aluminum-doped 4H-SiC with a doping concentration of 10^20.7 cm⁻³, annealed at 1250 °C after growth at 1700 °C, an anion share of 1 and a hydrogen pressure of 10^−3 bar by VASP (PBEsol) (remark: hydrogen from H2 or its compound with the anion, whichever gives it the lower chemical potential) → log10 of the p-type carrier density in 1/cm³ 20.70, acceptor level above the valence band maximum 0.160 eV, thermodynamic supersaturation 0.399 eV
GaAs–GaP alloy (45% GaP) doped with Mg to 10^18.18 cm⁻³ and grown at 1000 °C at anion share 0.5 by VASP (PBEsol with hybrid band edges) → log10 of the p-type carrier density in 1/cm³ 18.10, log10 of the compensating charge density in cm⁻³ 15.3, log₁₀ of the solute saturation concentration in cm⁻³ 18.81, thermodynamic supersaturation -0.314 eV
550 °C-annealed GaP with a GaAs content of 30% and beryllium doping of 10^19.6 cm⁻³ (growth conditions: 720 °C, anion share 0.75, 10^−1 bar hydrogen) by VASP (PBEsol) → log10 of the p-type carrier density in 1/cm³ 19.60, acceptor level above the valence band maximum 0.0335 eV, log10 of the compensating charge density in cm⁻³ 14.91, thermodynamic supersaturation -0.154 eV
SnS, doped with 10^19.3 cm⁻³ Li, grown at 525 °C with anion share 0.7 by our DFT code (r2SCAN) → log10 of the p-type carrier density in 1/cm³ 19.95, log10 of the compensating charge density in cm⁻³ 13.83, log₁₀ of the solute saturation concentration in cm⁻³ 20.46, thermodynamic supersaturation -0.326 eV
beryllium-doped BP with a dopant concentration of 10^19.6 cm⁻³, annealed at 700 °C after growth at 1100 °C, an anion share of 0.5 and a hydrogen partial pressure of 10^−1 bar by our DFT code (r2SCAN) → log10 of the p-type carrier density in 1/cm³ 19.60, acceptor level above the valence band maximum 0.0727 eV, log₁₀ of the solute saturation concentration in cm⁻³ 19.13, thermodynamic supersaturation 0.247 eV
lithium-doped SnO with a dopant concentration of 10^18.7 cm⁻³, grown at 520 °C and anion share 1 by HSE (33% exact exchange) defect energies in mass action → log10 of the p-type carrier density in 1/cm³ 18.59, log10 of the compensating charge density in cm⁻³ 13.05, log₁₀ of the solute saturation concentration in cm⁻³ 19.30, thermodynamic supersaturation -0.147 eV
GaAs doped to 10^19.65 cm⁻³ with beryllium and grown at 850 °C in 10^0 bar of hydrogen with the anion chemical potential a fraction 0.5 of the way from the anion-poor to the anion-rich limit by our DFT code (r2SCAN) → log10 of the p-type carrier density in 1/cm³ 19.65, acceptor level above the valence band maximum 0.0202 eV, thermodynamic supersaturation -0.541 eV
sample of GaSe grown at 900 °C (anion share 1) with 10^18.2 Cd and 10^20.5 Te dopant atoms per cubic centimeter by VASP (PBEsol with hybrid band edges) → log10 of the p-type carrier density in 1/cm³ 16.68, acceptor level above the valence band maximum 0.177 eV, log₁₀ of the solute saturation concentration in cm⁻³ 17.96, thermodynamic supersaturation 0.102 eV
Ga-doped Si with a doping level of 10^20.3 cm⁻³ and a growth temperature of 650 °C by VASP (PBEsol) → log10 of the p-type carrier density in 1/cm³ 20.30, log10 of the compensating charge density in cm⁻³ 14.27, log₁₀ of the solute saturation concentration in cm⁻³ 19.23, thermodynamic supersaturation 0.335 eV
GaAs–GaP alloy (30% GaP) doped with Be to 10^16.87 cm⁻³ and grown at 720 °C at anion share 0.4 by our DFT code (r2SCAN) → log10 of the p-type carrier density in 1/cm³ 16.85, log₁₀ of the solute saturation concentration in cm⁻³ 20.21, thermodynamic supersaturation -1.15 eV
WS2, doped with 10^20.6 cm⁻³ Nb, grown at 1100 °C with anion share 0.85 by VASP (PBEsol) → log10 of the p-type carrier density in 1/cm³ 20.60, log₁₀ of the solute saturation concentration in cm⁻³ 20.95, thermodynamic supersaturation -0.280 eV
arsenic-doped ZnTe with a dopant concentration of 10^19.7 cm⁻³, grown at 1000 °C and anion share 0.2 by VASP (PBEsol) → log10 of the p-type carrier density in 1/cm³ 19.70, acceptor level above the valence band maximum 0.0447 eV, log10 of the compensating charge density in cm⁻³ 15.29, log₁₀ of the solute saturation concentration in cm⁻³ 20.49, thermodynamic supersaturation -0.461 eV